DFT results

With HSE06@PBE, we obtain for LaKSiS4 in No. 11 a calculated band gap of 3.79 eV.
With DFT (PBEsol), we obtain for Sr2PtSeO6 in C2/m a modulus of rigidity (Hill average) of 30.55 GPa, a VRH Young's modulus of 79.15 GPa, a ν_VRH of 0.295, a longitudinal sound velocity vl (polycrystalline) of 4.150 km s⁻¹ and a vt (polycrystal) of 2.237 km s⁻¹.